rutile SnO2, nitrogen substituting for oxygen adjacent to nitrogen substituting for oxygen, charge -1, spin 1/2, about Cs symmetry, nucleus: Sn with 5 O at 2.04 to 2.09 Å and 1 N at 2.10 Å, 2.1 Å from the atom with the most spin
functional: DD-PBE0 on HSE06 geometries
remark: the isotropic part lacks core polarization
a_iso(¹¹⁹Sn): 299 MHz
anisotropic part (A∥ − a)/2 of the ¹¹⁹Sn hyperfine interaction: 9.09 MHz